Calculated properties

* NaScBi2O6 (R3), biaxial ε_∥ = -1.5%, (0001) plane: MACE-MPA-0 (machine-learned potential) average volume per atom 14.3 A^3/atom
* MgHg3Se4 (P-43m): PET-OMAD-S (machine-learned potential) average volume per atom 28.1 A^3/atom
* Li3VTe4 (P-43m): r2SCAN softest optical mode frequency at q = 0 (negative if unstable) 27.63 cm^-1
* BaSr2LaO4 (Cm): HSE06 average volume per atom 17.9 A^3/atom